Crystal; Space group; Theory; net magnetization [μB per atom]
triclinic HfTiV₂Se₂Te₆; P1; r2SCAN+D3(BJ); 0.24
CdFe2O4; Imma; vdW-DF-cx; 0.00